First-principles data

Calculations on NbRu$_{5}$Si$_{4}$ in P4/mmm, #123 with DFT-r2SCAN yield a shear modulus of 98.6 GPa, a Young's modulus of 264 GPa, a Poisson ratio of 0.34, a density of 9.07 g/cm³, a hydrostatic bulk modulus of 270 GPa and a universal anisotropy index of 0.88.
Calculations on Fr$_{2}$UO$_{2}$S$_{2}$ in C2/m, #12 with r2SCAN+rVV10 shifted to the HSE06 gap yield a refractive index at 589 nm (at 18° from a) of 2.01, a refractive index at 589 nm (at 11° from c) of 2.15 and a refractive index at 589 nm (along b) of 2.45.
With r2SCAN+rVV10, we obtain for FeSn$_{3}$Te in Pm-3m, #221 a field gradient Vzz (Fe) of 0.00 ×10²¹ V/m², a field gradient Vzz (Sn) of -57.0 ×10²¹ V/m², a field gradient's asymmetry (Sn) of 0.00 and a field gradient Vzz (Te) of 0.00 ×10²¹ V/m².
With DFT-HSE06, we obtain for Li$_{5}$Ca$_{9}$(BO$_{3}$)$_{7}$F$_{2}$ in P1, #1 a calculated band gap of 6.02 eV.
With DFT-r2SCAN, we obtain for CaTi$_{2}$S$_{4}$ in P-1, #2 a states at the Fermi level per eV per atom of its element (Ca 3d) of 0.029, a states at the Fermi level per eV per atom of its element (Ti 3d) of 0.58 and a states at the Fermi level per eV per atom of its element (S 3p) of 0.045.
Calculations on ScGaAl in P-6m2 with DFT-r2SCAN yield a unscreened plasma energy of free electrons of 4.70 eV, a least unscreened plasma energy over polarisations of 3.93 eV, a lowest plasmon of 15.07 eV, a sunlight absorbed by an opaque piece of 44 %, a daylight through a 10 nm film of 24 % and a width of hyperbolic range of 0.00 eV.
With DFT-r2SCAN, we obtain for CeCu4Al8 in I4/mmm an electrons per atom (filled shells, Al 3p) of 2.3 and a band centre from the Fermi level (filled shells, Al 3p) of -4.25 eV.
With DFT-r2SCAN, we obtain for SrSi$_{7}$N$_{10}$ in Pc, #7 a r2SCAN gap without the coupling of 4.55 eV.
Calculations on Sr$_{2}$ZnBiSb in Cmc2$_{1}$, #36 with r2SCAN+rVV10 yield an electron mass (along a) of 0.14 m_e, an electron mass (along c) of 0.29 m_e and an electron mass (along b) of 0.41 m_e.
Calculations on La$_{2}$Pt$_{4}$CuSb$_{3}$ in P-4m2, #115 with DFT-r2SCAN yield a resistivity times mean free path along worst axis of 53.7 ×10⁻¹⁶ Ω m².
Calculations on Tl$_{6}$TaCl$_{12}$ in R-3, #148 with r2SCAN+rVV10 yield an electrons per atom (filled shells, Tl 6s) of 1.9, a band centre from the Fermi level (filled shells, Tl 6s) of -3.18 eV, an electrons per atom (filled shells, Tl 6p) of 0.8, an electrons per atom (filled shells, Ta 5d) of 3.3, an electrons per atom (filled shells, Cl 3p) of 5.3 and a band centre from the Fermi level (filled shells, Cl 3p) of -2.46 eV.
With DFT-r2SCAN, we obtain for La$_{3}$Ag$_{9}$Ga$_{2}$ in Immm, #71 an energy of formation of -0.25 eV/atom.